| Formula | Space group | Method | Remark | net magnetization [μ_B/atom] |
|---|---|---|---|---|
| cubic Pt-Al compound Pt2Al | Fm-3m, No. 225 | PBE | - | 0.0 |
| tetragonal CsW2P2 (cesium tungsten phosphide) | I4/mmm, No. 139 | PBE | - | 0.0 |
| tetragonal Ag2HgO2 (silver mercury oxide) | I4/mmm, No. 139 | r2SCAN+rVV10 | - | 0.0 |
| trigonal Y-Hf-W-Re compound Y2Hf4W9Re3 | P-3m1, No. 164 | PBE | - | 0.0 |
| cubic Br1 Cl3 Li4 | Pm-3m, No. 221 | r2SCAN | - | 0.0 |
| rock-salt zirconium carbide | Fm-3m, No. 225 | PBE | - | 0.0 |
| trigonal LiIrTe2 (lithium iridium telluride) | P-3m1, No. 164 | r2SCAN | - | 0.0 |
| orthorhombic U3Fe4Ge4 (uranium iron germanide) | Immm, No. 71 | r2SCAN | - | 0.2 |
| rhombohedral AlVO4 (aluminum vanadate) | R32, No. 155 | r2SCAN+rVV10 | - | 0.0 |
| tetragonal FrGaF4 (francium gallium fluoride) | P4/nmm, No. 129 | r2SCAN | - | 0.0 |
| cubic Na-Li-Pt-Sn compound NaLiPtSn | F-43m, No. 216 | r2SCAN | - | 0.0 |
| rhombohedral SnCO3 (tin(II) carbonate) | R-3c, No. 167 | r2SCAN | - | 0.0 |
| W2NiB2 | Immm | r2SCAN | - | 0.0 |
| NbO2I | Pnma | r2SCAN+rVV10 | - | 0.0 |
| cubic Ag2 Br1 I1 | Fd-3m, No. 227 | r2SCAN+rVV10 | - | 0.0 |
| LaIrAl4Si2 | P4/mmm | r2SCAN | - | 0.0 |
| rhombohedral F4 N1 Sm1 Th1 | R-3m, No. 166 | PBEsol | 4f moments left out | 0.0 |
| orthorhombic Ge4 Mo3 Si2 | Pmmn, No. 59 | r2SCAN | - | 0.0 |
| monoclinic K2Tl10U3O15 (potassium thallium uranium oxide) | Cm, No. 8 | r2SCAN | - | 0.0 |
| Mg3AlP3 | P63mc | r2SCAN | - | 0.0 |
| rhombohedral HgSnF6 (mercury tin fluoride) | R-3, No. 148 | r2SCAN+rVV10 | - | 0.0 |
| orthorhombic Ba2ScGaO5 (barium scandium gallium oxide) | Imma, No. 74 | PBEsol | - | 0.0 |
| trigonal Cs9 I3 Sb2 | P-3m1, No. 164 | r2SCAN+rVV10 | - | 0.0 |
| LiSbO2 | C2/c | optB86b-vdW | - | 0.0 |
| tetragonal U-Au-Pb compound UAu2Pb | P4/mmm, No. 123 | r2SCAN | - | 0.0 |
| orthorhombic MnAlSi (manganese aluminum silicide) | Fdd2, No. 43 | r2SCAN | - | 0.0 |
| tetragonal Rb4ThO4 (rubidium thorium oxide) | P-421c, No. 114 | r2SCAN | - | 0.0 |
| trigonal Ag1 Sb2 Sn1 Te5 | P3m1, No. 156 | r2SCAN+rVV10 | - | 0.0 |
| tetragonal W-Ir compound WIr | P4/mmm, No. 123 | PBE | - | 0.0 |
| tetragonal CsSc4Ru2Te (cesium scandium ruthenium telluride) | P4/nmm, No. 129 | PBE | - | 0.1 |
| TlInF6 | R-3 | optB86b-vdW | - | 0.0 |
| hexagonal Ra3AuH5 (radium gold hydride) | P63/mmc, No. 194 | r2SCAN | - | 0.0 |